crystal; space group; method; result
CaYAsS; R3m, No. 160; r2SCAN meta-GGA; "electron density of states mass 0.88 m_e; effective density of conduction states at 300 K 2.1e+19 per cm³; distance to the next conduction band 2.93 eV; hole mass 0.54 m_e; hole density of states mass 0.86 m_e; effective density of valence states at 300 K 2e+19 per cm³"
PdSn4 intermetallic; Ccce, No. 68; r2SCAN meta-GGA; "interband ε2 (3 eV) 15; interband ε2 (5 eV) 4.8"
Li3AsSe4; Pmn21, No. 31; r2SCAN meta-GGA; distance to the next valence band 0.06 eV
nickel copper antimonide (Ni2CuSb); I4/mmm, No. 139; r2SCAN meta-GGA; "nearest neighbours (Ni–Cu) 2.57 Å; nearest neighbours (Ni–Sb) 2.57 Å"